| Compound | Space group | System | Theory | Remark | Total spin magnetic moment of the cell [μB] | Maximum local spin moment [μB] |
|---|---|---|---|---|---|---|
| briartite (Cu2FeGeS4) | - | Sb-on-Ge substitution, sublattice concentration 1/4 | HSE03 | not the ground state | 16.5 | 3.361 |
| In2GaAlO6 | R3 | Hg-on-Al substitution, sublattice concentration 1/4 | GGA-PBE | - | 0.999 | 0.121 |
| InGa2AlO6 | Cm | Cd-on-Ga substitution (site 1 of 2), sublattice concentration 1/6 | GGA-PBE | - | 1 | 0.159 |
| ordered In0.75Ga0.25N | Pm | Pb-on-In substitution (site 3 of 3), 16.7% Pb substitution | GGA-PBE | doubtful | 0.091 | 0.019 |
| CaF2 | Fm-3m | S substituting for F, 1 in 16 | GGA-PBE | - | 1 | 0.577 |
| Ba2ZrTiO6 | Pmm2 | In substituting for Ti, 1 in 4 | PBE+U | doubtful: the moment doesn't fit the electron count, so bands are partly filled on this k-mesh | 0.862 | 0.083 |
| Ba2ZrRuO6 | P4/mmm | Sr-on-Ba substitution, sublattice concentration 1/8 | HSEsol | - | 8.208 | 1.175 |
| YSc2InN4 | I-4m2 | C-on-N substitution (next to 2 In, 3 Sc and 1 Y), sublattice concentration 1/16 | GGA-PBE | doubtful | 0.478 | 0.119 |
| In2Ga5As7 | P1 | neutral In vacancy defect (site 2 of 2), calculated in a cell of 28 atoms | DFT-LDA | doubtful | 0.000 | 0.000 |
| wurtzite InN | P63mc | Si substituting for N, 1 in 18 | DFT-LDA | doubtful | 0.162 | 0.024 |
| ordered Si0.5Ge0.25Sn0.25 | P3m1 | Ga-on-Si substitution (next to 1 Si and 3 Sn), sublattice concentration 1/18 | r²SCAN | doubtful | 0.371 | 0.033 |
| In2AlP3 | P3m1 | Hf-on-In substitution (site 1 of 2), sublattice concentration 1/8 | GGA-PBEsol | doubtful: the moment doesn't fit the electron count, so bands are partly filled on this k-mesh | 0.663 | 0.258 |
| sphalerite-type cadmium selenide | - | Mn-on-Cd substitution, 25% Mn substitution | PW91 | - | 5 | 4.680 |
| ordered Ge1.5Si1.5N4 | R3 | neutral Ge vacancy defect, calculated in a cell of 28 atoms | DFT-LDA | - | 4 | 0.701 |
| zinc-blende indium phosphide | F-43m | neutral In vacancy defect, calculated in a cell of 32 atoms | r²SCAN | doubtful: the moment doesn't fit the electron count, so bands are partly filled on this k-mesh | 1.889 | 0.236 |
| Ga2SiO5 | Pnma | neutral Ga vacancy defect (6-fold site), calculated in a cell of 32 atoms | GGA-PBE | - | 2.999 | 0.532 |